Simulation summary

DFT-r2SCAN predicts that Ge-doped GaN (P63mc, 6.25% of N sites substituted, 2.7×10²¹ cm⁻³) (periodic neutral impurities, r2SCAN lattice of the undoped host, spin-orbit coupling neglected) (remark: not checked against measurements; the valence band edge is ill-defined) has a computed mean energy of the majority-spin Ge p level in the gap (above the valence band edge) of 0.85 eV, a computed bottom of the majority-spin Ge p level in the gap (above the valence band edge) of -0.19 eV, a computed top of the majority-spin Ge p level in the gap (above the valence band edge) of 1.92 eV, an occupancy of the majority-spin Ge p level in the band gap of 91 % and a share on Ge of the majority-spin Ge p level in the gap of 31 %.